DFT results

- Sn3AgHf5 [#193]: GGA-PBEsol magnetic moment 0.00 μB/atom
- K7O2Cl3 [#139]: r2SCAN+rVV10 shear modulus 12 GPa, Young's modulus 29 GPa
- AgAl5S8 [F-43m], (110) surface: r²SCAN surface energy 0.63 J/m2
- BiCaBaF7 [#14], (12-1)-oriented surface: r2SCAN+rVV10 surface energy 0.49 J/m2
- SnS2 [R-3m]: r2SCAN+rVV10 magnetic moment 0.00 μB/atom
- CoSn [P213], (110) surface, no spin: GGA-PBEsol surface energy 1.24 J/m2
- Al3Ir2Sr [#63]: r²SCAN volume 19.0 Å³/atom
- BaSbO2I [#63]: r²SCAN volume 24.9 Å³/atom
- C4HN5 [P21/c]: r2SCAN+D4 shear modulus 8 GPa, Young's modulus 20 GPa
- AlLiGeSe4 [#82]: AFQMC on cohesion (with the RPA's size correction) cohesive energy by AFQMC 3.68 eV per atom, share of the cohesive energy that comes from correlation 40 %
- TiHoSi [#129]: r²SCAN shear modulus 61 GPa, Young's modulus 151 GPa
- TiIn [P4/mmm], (101) surface: r²SCAN surface energy 1.24 J/m2
- orthorhombic CoMnSi: r2SCAN+DMFT at 600 K with a fixed double counting, paramagnetic paramagnet's gap by DMFT 0.0 eV, largest instantaneous local moment along one axis by DMFT 2.98 μB, paramagnet's largest lasting local moment along one axis by DMFT 2.50 μB
- FeSc2 [#139]: r²SCAN (remark: the magnetic order is undecided) magnetic moment 0.00 μB/atom
- Al2AuNb [#123]: r²SCAN volume 16.3 Å³/atom
- PdK2F5 [#123]: r2SCAN+rVV10 lead of parallel spins over the best other order -39 meV per magnetic atom
- alpha-ferric oxide [#167]: HSE calculated least direct gap 3.45 eV [expt.: smallest direct gap = 2.58 eV (corundum, photoelectrochemical spectral response)]
- spinel Sn3N4 [Fd-3m]: HSE formation energy 0.23 eV/atom
- SnCd3Ba4 [#166]: r²SCAN formation energy -0.45 eV/atom
- Tl2ThTe3 [C2/m]: r2SCAN+rVV10 volume 36.9 Å³/atom
- BeCaO2 [#122]: r²SCAN formation energy -2.91 eV/atom
- CuInTeS [I212121]: HSE formation energy -0.49 eV/atom
- In3Ca [#221], (100)-oriented surface: r²SCAN surface energy 0.64 J/m2
- Cr3In2O8 [#12]: HSE calculated least direct gap 0.97 eV, density 5.92 g/cm³, energy above competing phases 41 meV/atom
- IrKS2 [#166]: r²SCAN bulk modulus 78 GPa
- Mg4TeSe2S [P-4m2]: r²SCAN formation energy -1.39 eV/atom
- Tc2FeSi [Fm-3m]: r²SCAN largest atomic moment 2.64 μB, magnetisation 0.00 T, size of the spin polarisation at Fermi level 0.00 %, lead of parallel spins over the best other order -17 meV per magnetic atom
- ScTcGa [Imma], (121) surface: r²SCAN work function 3.91 eV
- TiCuNaS3 [#62]: r²SCAN shear modulus 23 GPa, Young's modulus 60 GPa
- ZnMn3C [#221]: r²SCAN (remark: the magnetic order is undecided) size of the spin polarisation at Fermi level 13 %, lead of parallel spins over the best other order 2 meV per magnetic atom
- MgB2O4 (magnesium metaborate) [#15]: diffusion Monte Carlo on cohesion (with LDA's fixed nodes) cohesive energy by diffusion Monte Carlo 6.34 eV per atom
- Al3Co20B6 [#225], (100)-oriented surface: r²SCAN surface energy 2.62 J/m2